Computed values

Calculations on Mg2YAu2 (space group I4/mmm) with MACE-MPA-0 (machine-learned potential) yield a c11 of 65.65 GPa, a c12 of 71.21 GPa, a c13 of 54.81 GPa, a c33 of 115.5 GPa and a c44 of 20.43 GPa.
With DFT (PBEsol), we obtain for CsCdCuSe2 (space group Cmme) (remark: without LO-TO splitting) a top zone-centre optical mode of 312 cm⁻¹.
Calculations on MgY2In (space group Fm-3m) (on the lattice of MgSc2In) with r²SCAN-L yield an electronic density of states near the Fermi level (within about 0.2 eV) of 0.610 states/eV per atom and an average vF of 2.861 10⁵ m/s.
With DFT (PBEsol), we obtain for Zr5Sn3O16 (space group P1) an ε∞ (isotropic average) of 5.497 and a static refractive index n(0) averaged over directions of 2.345.